Simulation summary

Formula & Space group & Method & ε″ (interband, 3 eV) & ε″ (interband, 5 eV) \\
\hline
Sc3Ge5 & Fdd2 & r2SCAN & 18 & 11 \\